Mo(110) surface with an adatom, reaction Mo(CO)4* → Mo(CO)4(g) at the added Mo atom (originally bonded to 4 Mo), 1.75 nm² cell | r2SCAN+rVV10 (remark: not checked against measurements; a state may be metastable) | energy cost of releasing the etch product from the surface into the gas phase: 6.62 eV
amorphous AlOF, reaction AlI2* + F* → Al vacancy + AlFI2(g) at a top Al atom (originally bonded to 4 F and 2 O), in a rebuilt form of the surface, 1.39 nm² cell | HSE06-D3(BJ)//r2SCAN+rVV10 (remark: not checked against measurements; a state may be metastable; one site of one small amorphous model) | energy cost of releasing the etch product from the surface into the gas phase: 5.19 eV
fluorinated β-Ga2O3(010), with 11.6 F per nm², reaction Ga(HCOO)2* + F* → Ga vacancy + GaF(HCOO)2(g) at a top Ga atom (originally bonded to 3 F and 2 O), 1.37 nm² cell | r2SCAN+rVV10 (remark: not checked against measurements; the surface is metastable, as it has a lower form) | energy cost of releasing the etch product from the surface into the gas phase: 5.92 eV
(001) SnF₄ surface, reaction Sn(acac)* + 3 F* → Sn vacancy + SnF3(acac)(g) at a top Sn atom (originally bonded to 6 F), 1.65 nm² cell | rev-vdW-DF2//r2SCAN+rVV10 (remark: not checked against measurements) | energy cost of releasing the etch product from the surface into the gas phase: 3.45 eV